With DFT (r2SCAN), we obtain for Cu2In2Te3S [C2] a mean atomic volume of 27.8 Å³/atom.
Calculations on CaGe3S4 [Pm] with DFT-LDA (remark: doubtful: this method may have relaxed the cell to another structure than the given one) yield a bulk modulus K of 51 GPa.
Calculations on a TaPt2Si3(1 1 0) slab [Pmc21] (10.0-Å-thick slab) with DFT (PBEsol) yield a work function Φ of 4.87 eV.
With vdW-DF-cx, we obtain for Mg6GaAl [P4/mmm] (remark: doubtful) a density of states within about 0.4 eV of the Fermi energy of 0.379 states/eV per atom.
Calculations on YIrSn [Pnma] with DFT-LDA yield a density of states within about 0.4 eV of the Fermi energy of 0.555 states/eV per atom.
With DFT (PBEsol), we obtain for an Al2BP3(1 0 0) slab [Imm2] (3.6-Å-thick slab) an ionization energy of 5.84 eV.
Calculations on the (11-20) surface of MgHg3S3Se [R3m] (6.3 Å film) with DFT (r2SCAN) yield an ionization energy of 5.80 eV.
With optPBE-vdW, we obtain for a neutral S vacancy (site 4 of 4) in ordered In1.5Ga1.5S4 [Imm2] (pure-element reservoirs, 28-atom supercell) (remark: doubtful: it includes the strain energy of another functional's geometry) a defect formation energy of 1.38 eV.
With DFT (PBEsol), we obtain for Ti8N3O2 [C2/m] a formation energy per atom of -1.82 eV per atom.
With HSE12s, we obtain for a Mg-on-Ta substitution (site 2 of 2) in tantalum triselenide (TaSe3) [P21/m] (1 out of 8) a density of states within about 0.4 eV of the Fermi energy of 0.172 states/eV per atom.
With DFT (PBEsol), we obtain for neutral Mg on the Bi site in a sheet of MgZnBi (24-site supercell) a density of states within about 0.4 eV of the Fermi energy of 0.316 states/eV per atom.
With DFT (PBEsol), we obtain for a Mn-on-Ru substitution in Ru3Pt [P63/mmc] (Mn doping level: 8.33%) a cell parameter a of 5.410 Å, a c lattice constant of 4.304 Å, a mean distance between the dopant and its 12 nearest neighbours of 2.674 Å and a lattice volume change on a per-atom basis of -0.615 %.
Calculations on a neutral Au vacancy (next to 6 Au, 2 Ga and 4 Y) in Y3Au7Ga4 [P-1] (28-site supercell) with DFT (PBEsol) (remark: doubtful: a label or description may not fit the structure that was computed) yield a density of states within about 0.4 eV of the Fermi energy of 0.461 states/eV per atom.
With N12, we obtain for a SrZnOTe(11-20) slab [P63mc] (4.2-Å-thick slab) (remark: doubtful: it includes the strain energy of another functional's geometry) a surface energy of 0.33 J m-2.
With DFT (r2SCAN), we obtain for the neutral N interstitial in Ti6CSb2 [P-62m] (27-site supercell) a density of states within about 0.4 eV of the Fermi energy of 0.721 states/eV per atom.
With HSE12, we obtain for La2CuZn4Al3 [P-4m2] a density of states within about 0.4 eV of the Fermi energy of 0.367 states/eV per atom.